DFT results

Task: estimate the MP2 (PySCF) result for the insertion channel of the Al(CH3) + ClH2Si-I reaction.
Answer: binding energy of the pre-reaction complex 15.63 kJ/mol, energy barrier of the insertion reaction 6.20 kJ/mol and reaction energy E_rxn -191.51 kJ/mol